Computed values

Crystal & Symmetry & System & experimental value & Functional & Remark & Result \\
\hline
monoclinic FeAsSe & P2$_1$/c & - & density = 7.24 g/cm³ (arsenopyrite type, 298 K, X-ray density) & r2SCAN & - & density ρ 7.34 g/cc; cohesive energy 3.59 eV atom⁻¹ \\
tetragonal Zr$_4$TaN$_4$ (zirconium tantalum nitride) & I4/m & - & - & r2SCAN & - & formation energy from the elements -1.66 eV atom⁻¹ \\
orthorhombic intermetallic Ba$_3$ScBi$_3$ & Cmce & - & - & HSEsol & - & calculated band gap 1.19 eV \\
orthorhombic BaW$_2$O$_6$ (barium tungsten oxide) & Pnnm & - & - & HSE06 & - & formation energy from the elements -2.36 eV atom⁻¹ \\
orthorhombic BaCu$_2$S$_2$ (barium copper sulfide) & Pnma & - & - & r²SCAN+rVV10 & - & B$_0$ 78 GPa \\
orthorhombic Ta$_4$Ga$_2$C (tantalum gallium carbide) & Pbam & (011)-oriented surface & - & r2SCAN & - & E$_{vac}$ − E$_F$ 3.78 eV \\
rhombohedral Al$_2$S$_3$ (aluminum sulfide) & R$\bar{3}$m & - & Al2S3 (P61): formation enthalpy = -172.9 kcal/mol (298 K, combustion microbomb calorimetry) & r²SCAN+D4 & - & formation energy from the elements -1.18 eV atom⁻¹ \\
cubic Ca$_3$Cu$_{12}$CdSn$_{16}$O$_{48}$ & Fm$\bar{3}$ & - & - & HSE06 & - & formation energy from the elements -1.47 eV atom⁻¹ \\
cubic Ag$_3$PO$_4$ & - & neutral vacant Ag site, Ag-rich chemical potentials & - & r2SCAN & - & formation enthalpy 0.60 eV \\
orthorhombic MgCd$_2$Se$_3$ (magnesium cadmium selenide) & Imm2 & - & - & HSE06 & - & calculated band gap 2.12 eV \\
rhombohedral As$_3$Te$_4$ & R$\bar{3}$m & (10$\bar{1}$7)-oriented surface & - & LDA & - & surface formation energy 0.32 J m⁻² \\
triclinic Hg$_{16}$Cd$_{15}$TcO$_{16}$Se$_{16}$ & P1 & - & - & r2SCAN & - & formation energy from the elements -0.60 eV atom⁻¹ \\
triclinic Pr$_{17}$Dy$_6$YO$_{36}$ (praseodymium dysprosium yttrium oxide) & P1 & - & - & r2SCAN & 4f moments left out & magnetic moment 0.00 μ_B/atom \\
tetragonal Tm$_{10}$S$_{19}$ (thulium sulfide) & P4$_2$/n & - & - & r²SCAN+rVV10 & - & density ρ 6.84 g/cc; energy relative to the most stable decomposition products -14 meV/atom \\
monoclinic Bi$_5$O$_2$S$_5$ & C2/m & - & - & r2SCAN & - & B$_0$ 45 GPa \\
cubic ordered Ga$_{0.25}$Al$_{0.75}$Sb & P$\bar{4}$3m & - & - & r²SCAN+rVV10 & - & G 33 GPa; Young's modulus (Y) 82 GPa \\
RbFe2P2 & I4/mmm & interstitial S & - & r2SCAN & - & single-atom sulfur binding energy in the host 0.07 eV; relaxation volume of one S interstitial 27.2 Å^3; change in total magnetic moment of the cell on adding one S atom 0.00 Bohr magnetons \\
monoclinic Sc$_6$GeS$_5$ & C2/m & - & - & r2SCAN & - & calculated band gap 0.00 eV \\
AgCu3Ga4Se8 & P1 & - & - & r²SCAN+rVV10 & - & density ρ 5.65 g/cc; energy relative to the most stable decomposition products 6 meV/atom; cohesive energy 3.62 eV atom⁻¹ \\
orthorhombic MgPd$_2$Si (magnesium palladium silicide) & Cmcm & (130)-oriented surface & - & the study of adsorption in the RPA (on RPBE's orbitals and structures) & - & ΔE$_{RPA}$ (top − best non-top site) for H adsorption 0.20 eV \\
trigonal intermetallic Y$_3$MgIn$_2$ & P$\bar{3}$m1 & - & - & r²SCAN+rVV10 & - & B$_0$ 60 GPa \\
orthorhombic Ag$_2$SnTe$_2$S & Cmc2$_1$ & (201)-oriented surface & - & r2SCAN & perhaps lowered by a distortion & surface formation energy 0.26 J m⁻² \\
orthorhombic intermetallic Cs$_3$TlBi$_2$ & Ibam & - & - & r²SCAN+rVV10 & - & G 5 GPa; Young's modulus (Y) 14 GPa \\
tetragonal Zr$_4$O$_5$N$_2$ & I4cm & - & - & HSE06 & - & calculated minimum direct energy gap 3.74 eV; calculated band gap including spin-orbit coupling 3.59 eV \\